Computed values

Compound & Symmetry & System & Functional & Remark & Highest zone-center phonon [cm⁻¹] \\
\hline
Cs2Li2SnO4 & C2/m & on the lattice of Rb2Li2SnO4 & PBEsol & without LO-TO splitting & 668 \\
ordered AlP0.5Sb0.5 & R3m & at the lattice parameters of Ga2PSb & r²SCAN & without LO-TO splitting & 443 \\
NbRhNi & I4mm & - & PET-OMat-S (machine-learned potential) & without LO-TO splitting & 216 \\
ZnSbTe & Pmn2_1 & - & PBEsol & without LO-TO splitting & 167 \\